Mo2TcGe(001) slab [P42/mmc, tetragonal] by GGA-PBEsol -> surface energy per unit area 2.36 J/m^2
BaLu2O4 [Pnma, orthorhombic] by an independent-particle absorption spectrum (r2SCAN, shifted to HSE06's gap) (remark: 0.67 eV above the gap) -> photon energy at which the absorption coefficient reaches 1 μm⁻¹ 5.36 eV
PmCu2BS4(001) slab [I-42m, tetragonal] by r²SCAN (remark: 4f levels left out) -> ionisation energy 5.24 eV
K3PtIn [P-6m2] by r²SCAN -> average volume per atom 47.2 Å3/atom